Calculated properties

- chd* → cyclo[CH2CHCHCHCHCH]* + H* on the (110) facet of Mo precovered with 10.7 O per square nanometre, 1.12 nm² cell, chd: 1,3-cyclohexadiene: harmonic transition-state theory on r2SCAN+rVV10//rev-vdW-DF2 (remark: the same calculation in rev-vdW-DF2 missed its lab check on clean surfaces' barriers; the layer has a lower arrangement that the search missed; the layer rearranges into a higher form than its reference, and a lower one may exist; any barrier to entering the layer is left out; may be too fast, as any rise to the separated fragments isn't counted) log10 of the reaction probability per collision from the gas (300 °C, if the layer doesn't block it) 0.0